Calculated properties

HSE06 on r²SCAN geometries gives an H on metal at an O vacancy holding one H (charge -1; with two electrons trapped on metals) in a-InGaZnO4 (cooling rate 3 K/ps) (remark: such values missed their lab check, which had only other elements; a learned potential made the glass; some sites may ionize in a larger cell; some sites include a lasting rearrangement of the glass; most sites are probably less stable than at charge +1) a ²H C_Q magnitude (mean of 19 sites) of 0.062 MHz, a smallest absolute ²H quadrupole coupling constant C_Q among 19 sites of 0.039 MHz, a magnitude of the ²H NQCC C_Q, highest of 19 sites of 0.091 MHz, a 1σ scatter of absolute ²H C_Q values over 19 sites of 0.016 MHz, a size of the quadrupole coupling C_Q of ²H (mean over the 3 sites where it's bonded to 1 Ga) of 0.086 MHz and a size of the quadrupole coupling C_Q of ²H (mean over the 4 sites where it's bonded to 1 Ga and 1 Zn) of 0.070 MHz.